Calculated properties

Q: What does HSE06 hybrid DFT give for a nitrogen-on-gallium antisite defect in wurtzite GaN (charge -2, spin 1, about C1 symmetry, nucleus: Ga with 4 N at 1.91 to 1.93 Å, 1.91 Å from the atom with the most spin) (remark: the state is in doubt; the ground state is unsure; the isotropic part lacks core polarization)?
A: The smallest-magnitude principal value of the ⁶⁹Ga hyperfine tensor is 161 MHz, the ⁶⁹Ga principal hyperfine coupling constant (second largest in magnitude) is 163 MHz and the gallium-69 hyperfine parameter along the principal axis of strongest coupling is 210 MHz.

Q: What does HSE06 hybrid DFT give for Be on Ga's site next to interstitial Li in beta-Ga2O3 in C2/m (charge +1, spin 1/2, on the Ga site with 4 O at a mean 1.84 Å, about Cs symmetry, nucleus: Ga with 4 O at 1.82 to 1.89 Å, 4.25 Å from the atom with the most spin, mean of 2 alike) (remark: the isotropic part lacks core polarization)?
A: The smallest-magnitude principal value of the ⁶⁹Ga hyperfine tensor is -4.07 MHz, the ⁶⁹Ga principal hyperfine coupling constant (second largest in magnitude) is -6.95 MHz and the gallium-69 hyperfine parameter along the principal axis of strongest coupling is -7.42 MHz.